First-principles data

SevenNet-0 (machine-learned potential) run on TiNbSi4 (space group P2_1/m), (010) surface, film 7.1 angstroms in thickness finished: E_surf = 1.43 J/m2
LDA run on ordered CoGe0.5Si0.5 (space group P2_1), (100) surface, film 9.1 angstroms in thickness finished: vacuum work function = 4.80 eV
MACE-MPA-0 (machine-learned potential) run on ordered Ga0.75Al0.25N (space group Cm), (010) surface, film 4.7 angstroms in thickness finished: E_surf = 1.76 J/m2
LDA run on zinc blende niobium(III) nitride, (110) surface, film 16.8 angstroms in thickness finished: average DOS within approximately ±0.2 eV of the Fermi level = 0.484 states/eV per atom